Computed values

Calculations on an O atom (bonded to 1 In, 1 Ga and 1 Zn; 3.47 Å from the defect) at an O vacancy holding one H (charge -1; as H on metal; the missing O was bonded to 2 In and 2 Zn; nearest metals In at 2.0 Å, Zn at 2.0 Å, In at 2.5 Å, Zn at 2.8 Å and Ga at 3.6 Å) in amorphous InGaZnO4 with LAK on r2SCAN geometries (remark: such values missed their lab check; a learned potential made the glass; it may ionize in a larger cell; metals trap two of the electrons, and in HSE06 such forms are almost never as stable as charge +1) yield a C_Q(¹⁷O) of 4.75 MHz.